First-principles data

At the r²SCAN level, DyCd3 (Cmcm) shows a bulk modulus of 64 GPa.
At the r²SCAN level, trisodium thioantimonite (Na3SbS3) (P213, no. 198) shows a bulk modulus of 25 GPa.
At the r²SCAN level, Y3AgGa2 (P-3m1) shows a bulk modulus of 72 GPa.
At the r²SCAN level, Cu1 Np1 O4 (P21/c, no. 14) shows a bulk modulus of 117 GPa.
At the r²SCAN level, B6 Sc1 Ta2 (P6/mmm, no. 191) shows a bulk modulus of 279 GPa.
At the r²SCAN level, Al1 B4 Mo3 (Pmmm, no. 47) shows a bulk modulus of 273 GPa.
According to r²SCAN, SrZnIn3 (I4mm) has a bulk modulus of 47 GPa.
According to r²SCAN, Ga1 Ir2 Rh1 Sc4 (R-3m, no. 166) has a bulk modulus of 145 GPa.
At the r²SCAN level, Ge2 La5 Ru1 (Pbam, no. 55) shows a bulk modulus of 53 GPa.
At the r²SCAN level, Ge2 Rh1 Ru1 Y1 (I-4m2, no. 119) shows a bulk modulus of 148 GPa.
At the r²SCAN level, Ba2LaCu5S6 (C2/m) shows a bulk modulus of 57 GPa.
At the r²SCAN level, F6 Ti1 Tl2 (P-3m1, no. 164) shows a bulk modulus of 35 GPa.